DFT results

| Formula | Symmetry | Case | Theory | Remark | Result | experiment |
|---|---|---|---|---|---|---|
| bismuth niobate | No. 52 | - | r²SCAN | - | mass density 7.24 g/cm3; decomposition energy ΔEd (compound minus competing phases) -38 meV per atom; cohesive energy 5.65 eV atom⁻¹ | BiNbO4 (phase not stated): density 7.297 g/cm³ (from XRD lattice parameters) |
| CsSc3O5 | Pnma | - | r²SCAN+rVV10 | - | net magnetization 0.00 Bohr magnetons per atom | - |
| NbAg₃S₄ | No. 215 | (100) face | r²SCAN | - | E_vac − E_VBM 4.68 eV | - |
| Zn₁₁K₈GeS₁₆ | No. 5 | Li_{Zn} defect | derived from HSE06, and from the study of a defect (r²SCAN, against HSE06's band edges, with one trapped carrier's self-interaction removed) | - | energy distance of the dopant acceptor level from the valence or conduction band edge, whichever is closer 1.12 eV | - |
| PdBaLi | No. 129 | - | r²SCAN | - | K0 28 GPa | - |
| MoTeSe | P-6m2 | (10-11) surface | r²SCAN+rVV10 | may be polar | surface formation energy 1.00 J m-2 | - |
| ZnTeO4 | P2/c | - | r²SCAN | - | volume 11.2 Å3/atom | - |
| CuGeSbTe | No. 156 | - | r²SCAN+rVV10 | - | formation energy per atom 0.00 eV atom⁻¹ | - |
| InBiSe₃ | No. 160 | - | the study of doping limits (r²SCAN+rVV10, against HSE06's band edges) | - | p-type pinning level E_pin − E_VBM -0.01 eV; n-type Fermi-level limit below EC 0.09 eV | - |
| silver dithionate | No. 150 | (22-41) face | r²SCAN+rVV10 | - | surface formation energy 0.41 J m-2 | - |
| Sn₄CoV | No. 125 | (110) face | r²SCAN | - | adsorption energy of the undissociated H₂ molecule with the r²SCAN meta-GGA -0.21 eV | - |
| molybdenum diphosphide | No. 6 | - | r²SCAN | - | Fermi-level density of states 0.211 per eV per atom | - |
| K2BeF4 | Pnma | - | HSE06 | - | calculated bandgap energy 9.45 eV | - |
| IrScCa | No. 129 | (001) face | r²SCAN | - | surface formation energy 0.55 J m-2 | - |
| Nb₄Cu₄BiLiCs₁₀Te₂₀ | No. 5 | - | HSE06 | - | calculated bandgap energy 0.75 eV | - |
| Hf3PdPtAuAl2Sb | P3m1 | - | HSE06 | - | calculated bandgap energy 0.65 eV | - |
| Pt5Al | P-62m | - | r²SCAN | - | net magnetization 0.00 Bohr magnetons per atom | - |
| Ga₂Cs₂Te₅ | No. 15 | - | r²SCAN+rVV10 | - | calculated direct gap Eg^dir 1.68 eV | - |
| In₄HgTe₇ | No. 5 | - | HSE06 | - | calculated direct gap Eg^dir 1.24 eV; calculated Eg^SOC 1.02 eV | - |
| Ni₈OSe₁₅ | No. 1 | - | r²SCAN | - | net magnetization 0.00 Bohr magnetons per atom | - |
| IrSr₂SbO₆ | No. 14 | (011) face | r²SCAN | - | surface formation energy 1.10 J m-2 | - |
| Ti₄P₃ | No. 220 | (310) face | r²SCAN | - | surface formation energy 1.57 J m-2 | - |
| Ca₂Ba₃Ge₃ | No. 63 | (130) face | r²SCAN | - | vacuum work function 2.85 eV | - |
| BaMgSbF | P4/nmm | - | r²SCAN+rVV10 | - | formation energy per atom -2.22 eV atom⁻¹ | - |
| sodium orthoantimonate | No. 13 | (10-1) face | r²SCAN+rVV10 | - | E_vac − E_VBM 5.39 eV | - |
| Sn₁₁RhInMg₅O₃₀ | No. 8 | - | HSE06 | - | formation energy per atom -1.82 eV atom⁻¹ | - |
| Pb2InTe2I | Immm | - | r²SCAN+rVV10 | - | volume 35.9 Å3/atom | - |
| MgLa₂SiO₆ | No. 148 | - | HSEsol | - | formation energy per atom -3.40 eV atom⁻¹ | - |
| C15 W₂Hf | No. 227 | - | r²SCAN | - | mass density 16.62 g/cm3; decomposition energy ΔEd (compound minus competing phases) -166 meV per atom; cohesive energy 7.60 eV atom⁻¹; Fermi-level density of states 0.36 per eV per atom | density 17.03 g/cm³ (Cu2Mg type) |
| Ga₂Zr₆Sc₃Ge₆Te | No. 62 | - | r²SCAN+rVV10 | - | K0 110 GPa | - |
| Cu4Te2SCl | I-42m | (112) surface, slab: large | r²SCAN | - | H adsorption energy (r2SCAN) -0.56 eV; energy of adsorption of OOH (r²SCAN meta-GGA) 4.17 eV; difference in adsorption energy (H minus OOH) at the r2SCAN level -4.73 eV | - |
| Zr3Ni6Si2 | Im-3m | - | r²SCAN | - | volume 13.6 Å3/atom | - |